{"compound": "underdense amorphous InGaZnO4 of density 5.24 g/cm³", "system": "In atom (bonded to 5 O at 2.07 to 2.24 Å), pristine, quenched model 7", "method": "HSE06 on r2SCAN geometries", "remark": "such values missed their lab check, which had only other elements; a learned potential made the glass", "¹¹⁵In nuclear quadrupole coupling constant (C_Q) [MHz]": 214}